Simulation summary

HfRh5 (No. 65), +3% biaxial strain in the (100) plane, other dimensions held | PET-OMAD-S (machine-learned potential) | energy difference ΔE with respect to the unstrained lattice: 39.45 meV atom⁻¹ | mean in-plane normal stress in the tension-positive convention: 14.00 GPa
Bi2O2Se (bismuth oxyselenide) (No. 139), +1.5% shear strain between [001] and [100] | PBEsol | energy difference ΔE with respect to the unstrained lattice: 0.251 meV atom⁻¹ | σ_shear: 0.297 GPa
InVO4 (indium orthovanadate) (No. 88), +3% shear strain between [100] and [001] | PET-OMAD-S (machine-learned potential) | energy difference ΔE with respect to the unstrained lattice: 0.839 meV atom⁻¹ | σ_shear: 0.850 GPa
Ag4WO5 (No. 87), +1% biaxial strain in the (001) plane | GAM | energy difference ΔE with respect to the unstrained lattice: 0.705 meV atom⁻¹ | mean in-plane normal stress in the tension-positive convention: 0.900 GPa
RuPdNi2B2 (No. 42), -0.8% biaxial strain in the (010) plane | SevenNet-0 (machine-learned potential) | energy difference ΔE with respect to the unstrained lattice: 1.059 meV atom⁻¹ | mean in-plane normal stress in the tension-positive convention: -2.026 GPa
Ta2Co2Al (No. 127), +1.5% biaxial strain in the (001) plane | MS-B86bl (remark: doubtful) | energy difference ΔE with respect to the unstrained lattice: 4.357 meV atom⁻¹
SmCo2P2 (I4/mmm), -0.8% uniaxial strain along [001] | SevenNet-0 (machine-learned potential) | energy difference ΔE with respect to the unstrained lattice: 0.250 meV atom⁻¹ | applied uniaxial stress (σ > 0 for tension): -0.715 GPa
W2Mo2Se3Te5 (No. 156), -4.5% biaxial strain in the (0001) plane | r²SCAN+rVV10 (remark: doubtful: two programs disagree under rev-vdW-DF2) | energy difference ΔE with respect to the unstrained lattice: 60.27 meV atom⁻¹
AcLaTl2Te3Se (C2/m), -1% biaxial strain in the (001) plane | PET-OMat-S (machine-learned potential) | energy difference ΔE with respect to the unstrained lattice: 1.070 meV atom⁻¹ | mean in-plane normal stress in the tension-positive convention: -0.459 GPa
KYbBr3 (No. 221), +1.5% biaxial strain in the (111) plane | r²SCAN (remark: doubtful: two programs disagree under PBEsol) | energy difference ΔE with respect to the unstrained lattice: 1.581 meV atom⁻¹
Li2PtH6 (lithium hexahydridoplatinate(IV)) (No. 225), +2% uniaxial strain along [110], other dimensions held | LDA | energy difference ΔE with respect to the unstrained lattice: 0.556 meV atom⁻¹ | applied uniaxial stress (σ > 0 for tension): 1.483 GPa
AuBe5-type UNi5, +3% biaxial strain in the (001) plane | r²SCAN | energy difference ΔE with respect to the unstrained lattice: 17.85 meV atom⁻¹ | mean in-plane normal stress in the tension-positive convention: 7.317 GPa
CaPd4O8 (No. 166), -3% biaxial strain in the (0001) plane | MACE-MPA-0 (machine-learned potential) | energy difference ΔE with respect to the unstrained lattice: 19.17 meV atom⁻¹ | mean in-plane normal stress in the tension-positive convention: -6.755 GPa
LaAlF6 (Fm-3m), -2% uniaxial strain along [110] | rSCAN | energy difference ΔE with respect to the unstrained lattice: 1.060 meV atom⁻¹ | applied uniaxial stress (σ > 0 for tension): -0.869 GPa
Fe2Ni (Immm), -1% biaxial strain in the (010) plane | MEAM (force field) (remark: doubtful: it relaxed to a cell whose proportions differ from the given one's by over 8%) | energy difference ΔE with respect to the unstrained lattice: 1.908 meV atom⁻¹ | mean in-plane normal stress in the tension-positive convention: -2.697 GPa
FeCoPd4Ni10 (C2/m), +1% uniaxial strain along [010], other dimensions held | PET-OMat-S (machine-learned potential) | energy difference ΔE with respect to the unstrained lattice: 1.050 meV atom⁻¹ | applied uniaxial stress (σ > 0 for tension): 2.723 GPa
tiemannite (mercury(II) selenide), +2.4% shear strain between [110] and [001] | AM05 | energy difference ΔE with respect to the unstrained lattice: 1.039 meV atom⁻¹ | σ_shear: 0.480 GPa
HfTiSi4 (F222), +2.4% biaxial strain in the (001) plane, other dimensions held | MACE-MPA-0 (machine-learned potential) | energy difference ΔE with respect to the unstrained lattice: 17.64 meV atom⁻¹ | mean in-plane normal stress in the tension-positive convention: 7.122 GPa
WO3 (tungstia) (No. 129), +6.75% shear strain between [100] and [001] | PBEsol | energy difference ΔE with respect to the unstrained lattice: 12.04 meV atom⁻¹ | σ_shear: 4.083 GPa
PbGe4SiN8 (No. 82), -1.6% uniaxial strain along [001] | r²SCAN | energy difference ΔE with respect to the unstrained lattice: 1.501 meV atom⁻¹ | applied uniaxial stress (σ > 0 for tension): -2.373 GPa
BaNiGa2 (No. 63), +1.12% shear strain between [001] and [010] | PET-OMat-S (machine-learned potential) | energy difference ΔE with respect to the unstrained lattice: 0.212 meV atom⁻¹ | σ_shear: 0.251 GPa
WZ gallium monoarsenide, +3% biaxial strain in the (11-20) plane, other dimensions held | PET-OMAD-S (machine-learned potential) | energy difference ΔE with respect to the unstrained lattice: 18.80 meV atom⁻¹ | mean in-plane normal stress in the tension-positive convention: 4.097 GPa
YSc4Ir5 (P4/mmm), +0.8% biaxial strain in the (001) plane | PET-OMat-S (machine-learned potential) | energy difference ΔE with respect to the unstrained lattice: 1.369 meV atom⁻¹ | mean in-plane normal stress in the tension-positive convention: 1.515 GPa
FePt3Ni8 (P2/m), -3% biaxial strain in the (100) plane | PBEsol (remark: doubtful) | energy difference ΔE with respect to the unstrained lattice: 25.55 meV atom⁻¹
In3AlP2Sb2 (No. 156), -1% biaxial strain in the (10-10) plane | r²SCAN | energy difference ΔE with respect to the unstrained lattice: 1.716 meV atom⁻¹ | mean in-plane normal stress in the tension-positive convention: -1.017 GPa
Zr2TiCo2Si3 (No. 36), +2% biaxial strain in the (001) plane, other dimensions held | PET-MAD-S 1.6 (machine-learned potential) | energy difference ΔE with respect to the unstrained lattice: 12.46 meV atom⁻¹ | mean in-plane normal stress in the tension-positive convention: 6.484 GPa
Co2Ni2Cu3 (No. 44), -1.5% uniaxial strain along [001] | EAM (force field) | energy difference ΔE with respect to the unstrained lattice: 1.656 meV atom⁻¹ | applied uniaxial stress (σ > 0 for tension): -3.233 GPa
ScGa2AlN4 (Pm), +4.5% shear strain between [100] and [010] | PET-OMat-S (machine-learned potential) | energy difference ΔE with respect to the unstrained lattice: 6.141 meV atom⁻¹ | σ_shear: 3.542 GPa
CrSi (chromium monosilicide) (No. 198), +3% biaxial strain in the (111) plane | PET-OMAD-S (machine-learned potential) | energy difference ΔE with respect to the unstrained lattice: 24.48 meV atom⁻¹ | mean in-plane normal stress in the tension-positive convention: 10.65 GPa
ordered In0.4Ga0.6As (No. 44), +3% biaxial strain in the (001) plane | WC | energy difference ΔE with respect to the unstrained lattice: 12.11 meV atom⁻¹ | mean in-plane normal stress in the tension-positive convention: 2.463 GPa
Cu6BiSbSe8 (Amm2), +3.6% biaxial strain in the (001) plane, other dimensions held | PET-MAD-S 1.6 (machine-learned potential) | energy difference ΔE with respect to the unstrained lattice: 21.64 meV atom⁻¹ | mean in-plane normal stress in the tension-positive convention: 3.784 GPa
rhombohedral indium(II) selenide, -1% uniaxial strain along [1-100] | PET-OMAD-S+D3(BJ) (machine-learned potential) | energy difference ΔE with respect to the unstrained lattice: 0.513 meV atom⁻¹ | applied uniaxial stress (σ > 0 for tension): -0.602 GPa